Q: What does DFT-r2SCAN give for RbCdIrCl6 (P312) (remark: doubtful)?
A: The conduction-band effective mass is 5.00 m0.

Task: estimate the HSE06+D3 result for a freestanding sheet of Y2O2BrI (P4mm) (2-layer stack).
Answer: conduction-band effective mass 5.52 m0

Q: What does rVV10 give for a freestanding sheet of Ca2HgBr6 (C2/m) (3-layer stack)?
A: The conduction-band effective mass is 0.42 m0.

Q: What does r2SCAN+rVV10 give for thallium(I) oxide (Tl2O) (R-3m)?
A: The conduction-band effective mass is 0.18 m0.